Simulation summary

We ran r²SCAN on neutral antisite Ba on the Sr sublattice (Ba<sub>Sr</sub>) in rhombohedral BaSrZnAl (space group No. 160) (28-atom supercell) and found that its average nearest-neighbor outward relaxation at the defect site is 0.010 Å and its maximum host-atom displacement is 0.041 Å. When the neutral Ti vacancy (V<sub>Ti</sub>) (site 3 of 3) in orthorhombic Ti<sub>5</sub>In<sub>6</sub> (space group No. 71) (33-atom supercell) is calculated with r²SCAN, the average nearest-neighbor outward relaxation at the defect site is -0.011 Å and the maximum host-atom displacement is 0.151 Å.